Al$_{0.3125}$Ga$_{0.6875}$As$_{0.4375}$Sb$_{0.5625}$/Al$_{0.3125}$In$_{0.6875}$As heterojunction grown on InP(001) by HSE06 + spin-orbit coupling => electron barrier from the first layer into the second layer -0.553 eV, hole barrier from the first layer into the second layer 0.429 eV, calculated band gap of the first layer 1.127 eV, calculated band gap of the second layer 1.003 eV
CdSe0.875Te0.125/MgSe0.3125Te0.6875 on CdSe0.625Te0.375(110) by HSE06 + spin-orbit coupling => electron barrier from the first layer into the second layer 1.443 eV, hole barrier from the first layer into the second layer 0.221 eV, calculated band gap of the first layer 1.136 eV, calculated band gap of the second layer 2.800 eV
Ga$_{0.3125}$Al$_{0.6875}$N/Ga$_{0.5}$Al$_{0.5}$N heterojunction grown on AlN(0001) by HSE06 + spin-orbit coupling => electron barrier from the first layer into the second layer -0.268 eV, calculated band gap of the first layer 4.797 eV, calculated band gap of the second layer 4.367 eV
In0.25Al0.0625Ga0.6875Sb/In0.125Ga0.875As0.3125Sb0.6875 on InAs(110) by HSE06 + spin-orbit coupling => electron barrier from the first layer into the second layer -0.447 eV, hole barrier from the first layer into the second layer 0.210 eV, calculated band gap of the first layer 0.523 eV, calculated band gap of the second layer 0.285 eV
KNb$_{0.5}$Ta$_{0.5}$O$_{3}$/SrZrO$_{3}$ heterojunction grown on PrScO$_{3}$(001) by a dielectric-dependent hybrid + spin-orbit coupling (remark: this method failed a lab check: barrier for electrons) => electron barrier from the first layer into the second layer 2.179 eV
β-Al0.75Ga1.25O3/β-AlGaO3 on β-Al0.75Ga1.25O3(−201) by a dielectric-dependent hybrid + spin-orbit coupling => electron barrier from the first layer into the second layer 0.262 eV, calculated band gap of the first layer 5.946 eV, calculated band gap of the second layer 6.275 eV
GaP$_{0.1875}$As$_{0.8125}$/Al$_{0.4375}$In$_{0.5625}$P heterojunction grown on GaAs(001) by HSE06 + spin-orbit coupling => electron barrier from the first layer into the second layer 0.121 eV, hole barrier from the first layer into the second layer 0.623 eV, calculated band gap of the first layer 1.459 eV, calculated band gap of the second layer 2.203 eV
Mg$_{0.5625}$Hg$_{0.4375}$Se/MgSe$_{0.9375}$S$_{0.0625}$ heterojunction grown on InP(001) by HSE06 + spin-orbit coupling => electron barrier from the first layer into the second layer 1.236 eV, hole barrier from the first layer into the second layer 0.773 eV, calculated band gap of the first layer 1.535 eV, calculated band gap of the second layer 3.544 eV